{"formula": "Pb4SnSe2Te3", "sg": "R3m", "xc": "HSE06", "computed band gap [eV]": 0.58}
{"formula": "Hf4Pt4Zn3Hg", "sg": "P-1", "xc": "r2SCAN", "remark": "doubtful: the cell and its end members may not have kept one structure", "mixing energy relative to HfPtZn and HfPtHg in the Cmcm structure [meV atom⁻¹]": -0.740}
{"formula": "SmNi2P2", "sg": "Fmmm", "xc": "HSEsol", "density of states within about 0.4 eV of the Fermi energy [states/eV per atom]": 0.307, "largest local spin magnetic moment μ_spin [μB]": 5.141}
{"formula": "HfAuAl", "sg": "Amm2", "xc": "r²SCAN+D3(BJ)", "computed band gap [eV]": 0.00}
{"formula": "Nb2CSb MAX phase", "sg": "P63/mmc", "xc": "SevenNet-l3i5 (machine-learned potential)", "remark": "without LO-TO splitting", "highest optical phonon frequency at Γ [cm⁻¹]": 535}
{"formula": "Zr3Pd2Zn", "sg": "P4mm", "xc": "PBEsol", "average volume per atom [Å³ per atom]": 18.0}
{"formula": "BaPbCdO2Br2", "sg": "Cm", "xc": "PBEsol", "bulk modulus K [GPa]": 35}
{"formula": "Mg2EuAs2", "sg": "P-3m1", "case": "(0001) biaxial strain, ε∥ = -1.5%, ε⊥ = 0", "xc": "PBEsol+SOC", "density of states within about 0.2 eV of the Fermi energy [states/eV per atom]": 0.987, "largest local spin magnetic moment μ_spin [μB]": 6.528, "max. abs. orbital moment on a single atom [μB]": 0.307}
{"formula": "ZrNbAlC", "sg": "P-6m2", "xc": "LDA", "average volume per atom [Å³ per atom]": 15.1}
{"formula": "YSc2In2N5", "sg": "Cm", "xc": "MACE-MPA-0 (machine-learned potential)", "formation energy per atom [eV/atom]": -1.00}
{"formula": "Sc2PSb", "sg": "P4/mmm", "xc": "TM", "formation energy per atom [eV/atom]": -1.13}
{"formula": "Nb4CuGa", "sg": "I422", "xc": "SCAN+rVV10", "density of states within about 0.2 eV of the Fermi energy [states/eV per atom]": 0.727}